Within RPBE, the (100) surface of ReAl₆ intermetallic (Cmcm, no. 63) (slab: large) is found to have a ΔE_Cl (RPBE) of -1.57 eV, an OH adsorption energy (RPBE) of -1.33 eV and a ΔE(*Cl) − ΔE(*OH) (GGA-RPBE) of -0.24 eV.
Within RPBE, the (111) surface of purple plague (AuAl₂) (Fm-3m, no. 225) is found to have a ΔE_Cl (RPBE) of -1.49 eV.
the zinc scandium nitride ZnSc₁₁N₁₂ (Cmmm, no. 65) (slab: large) was studied in RPBE (remark: +0.11 eV on another face), where its ΔE_Cl (RPBE) equals -0.18 eV.
Within RPBE, the (111) surface of cubic Laves phase ZrZn₂ is found to have a ΔE_Cl (RPBE) of -1.95 eV, an OH adsorption energy (RPBE) of -1.42 eV and a ΔE(*Cl) − ΔE(*OH) (GGA-RPBE) of -0.53 eV.
Within RPBE, the (20-1) surface of Mg₄BeGa₄ intermetallic (C2/m, no. 12) (slab: large) is found to have a ΔE_Cl (RPBE) of -1.70 eV, an OH adsorption energy (RPBE) of -1.17 eV and a ΔE(*Cl) − ΔE(*OH) (GGA-RPBE) of -0.53 eV.
The (111) surface of ZrZnAl2 (P4/mmm) was studied in RPBE, where its ΔE_Cl (RPBE) equals -1.39 eV, its OH adsorption energy (RPBE) equals -1.10 eV and its ΔE(*Cl) − ΔE(*OH) (GGA-RPBE) equals -0.29 eV.
Within RPBE, the (111) surface of iridium zinc boride Ir₈Zn₂₄B (P-1, no. 2) (slab: large) is found to have a ΔE_Cl (RPBE) of -1.51 eV, an OH adsorption energy (RPBE) of -0.77 eV and a ΔE(*Cl) − ΔE(*OH) (GGA-RPBE) of -0.74 eV.
The (111) surface of Mg₃Ni₂Al intermetallic (Fd-3m, no. 227) was studied in RPBE, where its ΔE_Cl (RPBE) equals -2.13 eV, its OH adsorption energy (RPBE) equals -1.58 eV and its ΔE(*Cl) − ΔE(*OH) (GGA-RPBE) equals -0.55 eV.
Within RPBE, the (10-10) surface of copper beryllium germanide Cu₁₃Be₃Ge₂ (P-6m2, no. 187) is found to have a ΔE_Cl (RPBE) of -0.77 eV, an OH adsorption energy (RPBE) of -0.32 eV and a ΔE(*Cl) − ΔE(*OH) (GGA-RPBE) of -0.45 eV.
Within RPBE, the (001) surface of Co9Ga8Sb2 (C2/m) (slab: large) (remark: relaxed again into space group P-3m1, with a volume 10% larger than its try's) is found to have a ΔE_Cl (RPBE) of 0.03 eV.
Mg₃BeGa₅ intermetallic (P321, no. 150) (slab: large) was studied in RPBE (remark: −2.12 eV on another face), where its ΔE_Cl (RPBE) equals -1.80 eV.
Within RPBE, the (11-20) surface of titanium sulfide Ti₃S₄ (P6₃/m, no. 176) (slab: large) is found to have a ΔE_Cl (RPBE) of -1.52 eV, an OH adsorption energy (RPBE) of -1.36 eV and a ΔE(*Cl) − ΔE(*OH) (GGA-RPBE) of -0.16 eV.
Within RPBE, the (110) surface of Hf₂ReZn intermetallic (Fm-3m, no. 225) is found to have a ΔE_Cl (RPBE) of -2.12 eV, an OH adsorption energy (RPBE) of -1.83 eV and a ΔE(*Cl) − ΔE(*OH) (GGA-RPBE) of -0.29 eV.
Within RPBE, the (0001) surface of Mg2VB5 (R-3m) (slab: large) is found to have a ΔE_Cl (RPBE) of -1.62 eV, an OH adsorption energy (RPBE) of -1.63 eV and a ΔE(*Cl) − ΔE(*OH) (GGA-RPBE) of 0.02 eV.
Within RPBE, the (0001) surface of magnesium hafnium bismuth nitride Mg₃₆Hf₄BiN₃ (P-3m1, no. 164) is found to have a ΔE_Cl (RPBE) of -1.55 eV, an OH adsorption energy (RPBE) of -1.29 eV and a ΔE(*Cl) − ΔE(*OH) (GGA-RPBE) of -0.26 eV.
Within RPBE, the (100) surface of Mg8Zn9Al3 (Im-3) is found to have a ΔE_Cl (RPBE) of -1.56 eV, an OH adsorption energy (RPBE) of -1.33 eV and a ΔE(*Cl) − ΔE(*OH) (GGA-RPBE) of -0.23 eV.
Within RPBE, the (10-11) surface of NiBe₃Zn₂ intermetallic (R-3m, no. 166) is found to have a ΔE_Cl (RPBE) of -1.64 eV, an OH adsorption energy (RPBE) of -1.36 eV and a ΔE(*Cl) − ΔE(*OH) (GGA-RPBE) of -0.29 eV.
Within RPBE, the (10-14) surface of magnesium tantalum nitride MgTaN₂ (R-3m, no. 166) (slab: large) is found to have a ΔE_Cl (RPBE) of -1.55 eV, an OH adsorption energy (RPBE) of -1.03 eV and a ΔE(*Cl) − ΔE(*OH) (GGA-RPBE) of -0.52 eV.
Within RPBE, the (001) surface of Co₅Ga₄Bi₂ intermetallic (C2/m, no. 12) (slab: large) is found to have a ΔE_Cl (RPBE) of -0.01 eV.
Within RPBE, the (100) surface of TiGeSb (P4/nmm, no. 129) (slab: large) is found to have a ΔE_Cl (RPBE) of -1.72 eV.
Within RPBE, the (001) surface of manganese aluminum germanide MnAlGe (P4mm, no. 99) (slab: large) is found to have a ΔE_Cl (RPBE) of -1.60 eV, an OH adsorption energy (RPBE) of -1.33 eV and a ΔE(*Cl) − ΔE(*OH) (GGA-RPBE) of -0.28 eV.